First-principles data

[r²SCAN] γ-Nb5Si3, dilute-limit Li incorporation: lithium heat of solution = 0.89 eV, Li dissolution enthalpy under solute-saturated conditions = 0.89 eV, V(cell with one Li solute) − V(pristine cell) = 0.6 Å^3
[r²SCAN] Ge1 N1 Zr2 in P6_3/mmc, no. 194, dilute-limit Li incorporation: lithium heat of solution = -0.41 eV, Li dissolution enthalpy under solute-saturated conditions = 0.09 eV, V(cell with one Li solute) − V(pristine cell) = -5.0 Å^3
[r²SCAN] Nb3AlC2 in P63/mmc, dilute Li solute: lithium heat of solution = 0.86 eV, Li dissolution enthalpy under solute-saturated conditions = 0.86 eV, V(cell with one Li solute) − V(pristine cell) = 2.5 Å^3
[r²SCAN] MnP-type PdSi, dilute-limit Li incorporation: lithium heat of solution = -0.71 eV, Li dissolution enthalpy under solute-saturated conditions = 0.05 eV, V(cell with one Li solute) − V(pristine cell) = -1.8 Å^3, Li–vacancy binding energy = -0.36 eV
[r²SCAN] C3 Mo2 Nb2 in C2/m, no. 12, dilute-limit Li incorporation: lithium heat of solution = 0.46 eV, Li dissolution enthalpy under solute-saturated conditions = 0.46 eV, V(cell with one Li solute) − V(pristine cell) = -3.4 Å^3
[r²SCAN] Hf5 N2 in C2/c, no. 15, dilute-limit Li incorporation: lithium heat of solution = 1.67 eV, Li dissolution enthalpy under solute-saturated conditions = 1.67 eV, V(cell with one Li solute) − V(pristine cell) = -3.4 Å^3
[r²SCAN] RuB in P-6m2, dilute Li solute: lithium heat of solution = 1.37 eV, Li dissolution enthalpy under solute-saturated conditions = 1.75 eV, V(cell with one Li solute) − V(pristine cell) = 3.1 Å^3